Simulation summary

Formula & System & Theory & Remark & Result \\
\hline
hydroxylated m-HfO2(-111) surface (OH coverage: 2.3 nm⁻² terminal, 2.3 nm⁻² bridging) & band of the symmetric stretch of H bonded to Hf and Si (mixed with the antisymmetric stretch of H bonded to Hf and Si; 2 modes per cell) at the reacting site after the step O-H* + SiH3(NSi2H6) → O-SiH3* + disilazane, 1.3 nm² surface cell & GGA-PBEsol & not checked against measurements; the product may have lower forms & infrared intensity (per cell, field normal to the surface) 84 km/mol \\
hydroxylated (101) face of α-cristobalite SiO2 with 4.9 OH nm⁻² present as single silanols & band of the O-H stretch of OH bonded to Si (one mode per cell) at the reacting site before the step O-Ru(C5H5)* + HCOOH → O-Ru(O2CH)* + CpH (earlier: RuCp2 binds at O-H and loses Cp as CpH), 1.6 nm² surface cell & rev-vdW-DF2 & not checked against measurements & infrared intensity (per cell, field normal to the surface) 2.8 km/mol \\
(0001) face of beta-Si3N4 carrying 6.0 NH2 sites and 6.0 NH sites per nm² & band of the bend of SiH bonded to two Cl and N (mixed with the bend of NH bonded to two Si; the higher in wavenumber of 2 such; one mode per cell) at the reacting site after the step N-H* + SiHCl3 → N-SiHCl2* + HCl, 1.5 nm² surface cell & rev-vdW-DF2 & not checked against measurements; the product may have lower forms & infrared intensity (per cell, field normal to the surface) 32 km/mol \\
amorphous InGaZnO4 with 6.9 OH per nm² & band of the bend of OH bonded to Ga and In (the lower in wavenumber of 2 such; one mode per cell) at the reacting site before the step O-H* + Si2Cl6 → O-Si(SiCl3)Cl2* + HCl (SiCl3 = trichlorosilyl), 1.2 nm² cell & GGA-PBEsol & not checked against measurements; one small patch, and a learned potential made the glass; less sure, as it couples to atoms that were held; rough, from few k-points & infrared intensity (per cell, summed over both in-plane directions) 55 km/mol \\
clean Si(001)-(2×1) surface & band of the bend of CH bonded to three Si (mixed with the scissor of AsH2 bonded to Si; 3 modes per cell) at the reacting site after the step AsH3(g) → AsH2* + H* (at the two atoms of one dimer (bare Si and bare C)), 2.4 nm² surface cell & GGA-PBEsol & not checked against measurements; the product may have lower forms & infrared intensity (per cell, field normal to the surface) 1.8 km/mol \\
Mo(110), with half a layer of O in threefold hollows (2×1) & band of the rock of NH2 bonded to Mo and N (mixed with the twist of NH2 bonded to Mo and N; bend of NH bonded to two Mo and N; one mode per cell) at the reacting site after the step N2H4 → NHNH2* + H* (N2H4 dissociates at a bond to H), 1.1 nm² cell & r2SCAN+rVV10 & not checked against measurements; the product may have lower forms & infrared intensity (per cell, field normal to the surface) 0.0 km/mol \\
bare Ir(111) & band of the antisymmetric Si-C stretch of CH3 bonded to Si (mixed with the rock of CH3 bonded to Si; 2 modes per cell) at the reacting site after the step SiHMe3 → SiMe3* + H*, 1.0 nm² cell & rev-vdW-DF2 & not checked against measurements; the product may have lower forms & infrared intensity (per cell, field normal to the surface) 0.0 km/mol \\
bare Ru(0001) surface & band of the symmetric Ru-N stretch of NH bonded to three Ru (one mode per cell) at the reacting site after the step NH2* → NH* + H* (earlier: NH2 is adsorbed alone), 1.0 nm² surface cell & GGA-PBEsol & not checked against measurements; the product may have lower forms & infrared intensity (per cell, field normal to the surface) 0.3 km/mol \\
hydroxylated α-Al2O3(0001) slab bearing 15.3 bridging OH per square nanometer of surface & band of the bend of OH bonded to two Al (mixed with the Mo-F stretch of F bonded to Mo; the 4th highest in wavenumber of 4 such; one mode per cell) at the reacting site before the step O-H* + O-MoF5* → (O)2MoF4* + HF (earlier: MoF6 binds at O-H and loses F as HF), 1.4 nm² surface cell & GGA-PBEsol & not checked against measurements; less sure, as it couples to atoms that were held; rough, from few k-points & infrared intensity (per cell, summed over both in-plane directions) 210 km/mol \\
Ge (001) (2×1 phase, Cl-capped elsewhere) & band of the symmetric Si-H stretch of SiH3 bonded to Ge (one mode per cell) at the reacting site after the step SiH4(g) → SiH3* + H* (at the two atoms of one dimer (bare Ge and bare Ge)), 2.6 nm² surface cell & GGA-PBEsol & not checked against measurements; the product may have lower forms & infrared intensity (per cell, field normal to the surface) 7.7 km/mol \\